Calculated properties

| formula | symmetry | functional | harmonic average of the effective mass of holes over crystal directions [mₑ] |
|---|---|---|---|
| trigonal PbBi$_2$O$_6$ | P$\bar{3}$1m | WC | 0.603 |